Calculated properties

compound & case & theory & remark & core-level Al 2p3/2 binding-energy shift (relative to Al bonded to O and 2 C in gaseous AlMe2(OiPr)) [eV] & initial-state part of the Al 2p3/2 shift (relative to Al bonded to O and 2 C in gaseous AlMe2(OiPr)) [eV] & final-state (screening) part of the Al 2p3/2 shift (relative to Al bonded to O and 2 C in gaseous AlMe2(OiPr)) [eV] \\
\hline
hydroxylated α-Al2O3(0001) (15.3 bridging OH/nm²) & Al atom (bonded to O and 2 C, and to O of the surface) of intact adsorbed AlMe2(OiPr), θ = 0.73 nm⁻² & r²SCAN ΔSCF on r²SCAN+rVV10 geometries & not checked against measurements & -2.22 & -1.24 & -0.98 \\